DFT results

With r2SCAN molecular dynamics, we obtain for a recoiling Si atom in ordered Si0.5Ge0.5 (space group No. 216) (PKA bonded to 4 Ge, 144-atom supercell, T = 0 K, recoil about 3° off [-1-1-1] and 68° from the direction to a bonded neighbor, impact parameter 2.1 Å with the Ge atom 4.1 Å ahead, single trajectory at a PKA energy of 9.95 eV) a PKA displacement magnitude Δr(t = 4.04 fs) of 0.33 Å, a PKA displacement magnitude Δr(t = 5.44 fs) of 0.44 Å, a PKA displacement magnitude Δr(t = 8.31 fs) of 0.67 Å, a PKA displacement magnitude Δr(t = 11.31 fs) of 0.89 Å, a PKA displacement magnitude Δr(t = 17.65 fs) of 1.33 Å and a PKA displacement magnitude Δr(t = 24.44 fs) of 1.78 Å.

Calculations on octafluorocyclobutane adsorbed on amorphous Si3N4 with 4.3 NH2 and 4.3 NH per nm² (molecularly adsorbed at 0.86 per nm²) with r2SCAN+rVV10 (remark: one small patch, and a learned potential made the glass; the surface is metastable, as it has a lower form) yield a smallest interatomic distance between non-bonded adsorbate F and surface H atoms of 2.37 Å.

Calculations on gaseous CI2⁻ (doublet, anion of: diiodomethylene) with ωB97X-D3(BJ) yield a distance between the central C atom and a coordinating I atom of 2.210 Å and a ∠I–C–I of 105 deg.

With ωB97X-D3(BJ), we obtain for the gas-phase addition MoO2Cl2 + SiH2Cl2 → MoO(SiH2ClO)Cl3 a distance in the product between the formerly bonded Si and Cl atoms of 3.49 Å, a Mayer bond order (MBO) of the cleaved Si–Cl bond in the product of 0.00, a distance between the newly bonded Mo and Cl atoms in the product of 2.30 Å, a MBO of the newly formed Mo–Cl bond in the product of 1.04, a distance between the newly bonded Si and O atoms in the product of 1.66 Å and a MBO of the newly formed Si–O bond in the product of 1.02.

With LDA, we obtain for C-substituted Pca2₁ Hf0.5Zr0.5O2, 3.12% of cation sites (zero stress, one Zr16Hf15CO64 special quasirandom structure (SQS)) (remark: not checked against measurements) a bulk modulus (Voigt–Reuss–Hill average) of 222 GPa and a modulus of rigidity (Hill average) of 107 GPa.

With PBE0-D3(BJ)/SMD//B3LYP-D4 with 12 explicit outer waters, we obtain for the aqueous [CoCl2(H2O)4]⁺/[CoCl2(H2O)4] redox couple (remark: the method's mean absolute error on like measurements is 0.19 V) a standard potential E° vs. SHE of 2.03 V.

Calculations on the gas-phase reaction WO2(OtBu)2 → WO2(OH)(OtBu) + Me2C=CH2 with ωB97M-V//PBE0-D3(BJ) (remark: not checked against measurements) yield a ΔrH(298 K) of 78.9 kJ mol⁻¹, a ΔrG (298 K, 1 bar) of 20 kJ mol⁻¹, a ΔrG (500 K, 1 bar) of -22 kJ mol⁻¹ and a ΔrG (700 K, 1 bar) of -65 kJ mol⁻¹.

With r2SCAN, we obtain for a free-standing 2.27 nm thick (111) film of copper (space group No. 225) (11 ML thick) (remark: not checked against measurements) a per-atom excess energy E_exc vs. bulk (0 K) of 0.097 eV/atom and an energy relative to bulk, normalised to the nominal surface area (T = 0 K) of 1.54 J m⁻².